Computed values

[MS-PBEl] orthorhombic AgGaTeS [I212121] (remark: doubtful: it includes the strain energy of another functional's geometry): mixing energy relative to AgGaS2 and AgGaTe2 in the I-42d structure = 39.33 meV atom⁻¹